Calculated properties

crystal  space group  system  theory  remark  ΔE_sub [eV]
hexagonal Zr2SbP  No. 194  Hf(Zr) defect, substituted fraction x = 1/16  HSE06 hybrid DFT  doubtful: it includes the strain energy of another functional's geometry  0.4
tetragonal Ti2V2GeSi  No. 99  Nb(V) defect, substituted fraction x = 1/8  PET-OMat-S (machine-learned potential)  -  0.4
MgW2O6  Pmn21  S substituting for O (site 1 of 4), 1 in 24  N12  doubtful: it includes the strain energy of another functional's geometry  3.6
stannite-type Cu2HgGeS4  -  Mn(Cu) defect, substituted fraction x = 1/8  r²SCAN+rVV10  -  -0.2
monoclinic Mg7In2Ga2  No. 12  Tl(In) defect, substituted fraction x = 1/6  r2SCAN meta-GGA  -  0.2
monoclinic Ba2In2O5  No. 15  Ge(In) defect, substituted fraction x = 1/8  WC  doubtful: it includes the strain energy of another functional's geometry  -0.1
In2SnS5  P1  Se substituting for S (site 2 of 5), 1 in 20  HSE06 hybrid DFT  -  0.0
orthorhombic SrCu2O3  No. 65  Ag(Cu) defect, substituted fraction x = 1/12  DFT (PBEsol)  -  1.3
cubic RuCu3Al8  No. 221  Si(Al) defect, substituted fraction x = 1/32  HSE06 hybrid DFT  -  0.2
Cu2GeS3  Imm2  Cd substituting for Cu, 1 in 10  SCAN+rVV10  doubtful: it includes the strain energy of another functional's geometry  0.1
monoclinic GaTe  C2/m  In substituting for Te (site 3 of 3), 1 in 18  r²SCAN+D3(BJ)  -  2.7
trigonal CrTi2MoN4  No. 156  Co(Cr) defect, substituted fraction x = 1/4  r2SCAN meta-GGA  doubtful: it includes the strain energy of another functional's geometry  1.1
CsCl-type RuAl  -  W(Al) defect, substituted fraction x = 1/16  MS-B86bl  doubtful: it includes the strain energy of another functional's geometry  0.3
In5Al2As7  I-4m2  Zn substituting for In (site 1 of 3), 1 in 10  HSE06 hybrid DFT  doubtful: it includes the strain energy of another functional's geometry  0.9
Cu2PS4  I-42m  Se substituting for P, 1 in 8  DFT-LDA  doubtful: it includes the strain energy of another functional's geometry  2.3
tetragonal Zr2PtGa2  No. 127  vanadium-on-zirconium substitution, substituted fraction x = 1/12  HSE06 hybrid DFT  -  1.2
monoclinic BaAg2SnS2Se2  No. 5  I(Se) defect, substituted fraction x = 1/8  rMS-RPBEl  doubtful: it includes the strain energy of another functional's geometry  1.1
Sc2Ir2O7  Fd-3m  Bi substituting for Ir, 1 in 8  DFT (PBEsol)  -  -0.2
trigonal Ba3ScNb2O9  No. 164  Cs(Ba) defect (site 2 of 2), substituted fraction x = 1/6  rev-vdW-DF2  doubtful: it includes the strain energy of another functional's geometry  2.5
monoclinic In5Al2As4Sb3  No. 8  Ga(Al) defect (next to 3 As and 1 Sb), substituted fraction x = 1/6  DFT (PBEsol)  -  0.2
Bi2S2Se  -  I substituting for Se in a sheet, 1 in 7  DFT-LDA  doubtful: it includes the strain energy of another functional's geometry  0.4
rhombohedral Sc4Ir2PdZn  No. 166  Ag(Zn) defect, substituted fraction x = 1/4  BEEF-vdW  doubtful: it includes the strain energy of another functional's geometry  0.3
orthorhombic RuNi3Al4  No. 65  Au(Ru) defect, substituted fraction x = 1/4  SevenNet-l3i5 (machine-learned potential)  -  1.6
tetragonal CaRh2Si2  No. 139  Al(Si) defect, substituted fraction x = 1/10  HSE06 hybrid DFT  -  0.4